First-principles data

SCAN+rVV10 run on G-phase MnAl12 finished: density of electronic states g(E) within roughly 0.4 eV on either side of the Fermi level = 0.267 states/eV per atom
hybrid DFT (HSE06) run on VPd9Zn2 (P4/mmm), neutral V vacancy, 48-atom cell finished: density of electronic states g(E) within roughly 0.4 eV on either side of the Fermi level = 0.683 states/eV per atom
DFT (r2SCAN) run on NbRuAu (Cmcm, #63), neutral V_Nb center, 36-atom cell finished: density of electronic states g(E) within roughly 0.4 eV on either side of the Fermi level = 0.493 states/eV per atom
DFT (LDA) run on Sc19NbGe12 (P312) (remark: doubtful: the average over energy may be far from the value at the Fermi level itself, and can even change the other way) finished: density of electronic states g(E) within roughly 0.4 eV on either side of the Fermi level = 0.734 states/eV per atom
r2SCAN+SOC run on HfCr2Al5 (C2/m) finished: density of electronic states g(E) within roughly 0.4 eV on either side of the Fermi level = 0.584 states/eV per atom
OFR2 run on Ca2NbNi3As4 (C222, #21), La_Ca center, 1 in 6 finished: density of electronic states g(E) within roughly 0.4 eV on either side of the Fermi level = 0.503 states/eV per atom
hybrid DFT (HSE06) run on HfRh6Sb (P4/mmm, #123), neutral V_Sb center, 32-atom cell finished: density of electronic states g(E) within roughly 0.4 eV on either side of the Fermi level = 0.488 states/eV per atom
DFT-PBEsol run on rock-salt scandium monoselenide (Fm-3m, #225), Li_Sc center, 1 in 16 finished: density of electronic states g(E) within roughly 0.4 eV on either side of the Fermi level = 0.556 states/eV per atom
rVV10 run on HfTaSn2S8 (C2/m, #12), In_Sn center, 1 in 4 finished: density of electronic states g(E) within roughly 0.4 eV on either side of the Fermi level = 0.369 states/eV per atom
r2SCAN+rVV10 run on Ni5Si (Pmmn) finished: density of electronic states g(E) within roughly 0.4 eV on either side of the Fermi level = 0.894 states/eV per atom, spin polarization P close to the Fermi level = -39.15 %, largest single-site spin moment (m_max) = 0.441 Bohr magnetons
DFT-PBEsol run on Ti3CoZn2 (P4/mmm, #123), Ni_Co center, 1 in 4 finished: density of electronic states g(E) within roughly 0.4 eV on either side of the Fermi level = 0.961 states/eV per atom, cell spin magnetic moment = 0.003 Bohr magnetons
hybrid DFT (HSE06) run on Ba3In5 (P63/mmc, #194) finished: density of electronic states g(E) within roughly 0.4 eV on either side of the Fermi level = 0.424 states/eV per atom
DFT (r2SCAN) run on V9S8 (P1, #1), neutral Vac_V center (site 5 of 9), 34-atom cell (remark: doubtful: the average over energy may be far from the value at the Fermi level itself, and can even change the other way) finished: density of electronic states g(E) within roughly 0.4 eV on either side of the Fermi level = 0.627 states/eV per atom
hybrid DFT (HSE06) run on Ag9In2Ga (P4/mmm, #123), neutral In_i center, 24-atom cell (remark: doubtful) finished: density of electronic states g(E) within roughly 0.4 eV on either side of the Fermi level = 0.229 states/eV per atom
r2SCAN+SOC run on Nb4Mo3Rh (Pmmm), Mn substituting for Mo (14-fold site), 1 in 12 finished: density of electronic states g(E) within roughly 0.4 eV on either side of the Fermi level = 0.624 states/eV per atom
optB88-vdW run on MgYAg6 (C2/m), Pb substituting for Ag (next to 8 Ag, 3 Mg and 1 Y), 16.7% Pb finished: density of electronic states g(E) within roughly 0.4 eV on either side of the Fermi level = 0.361 states/eV per atom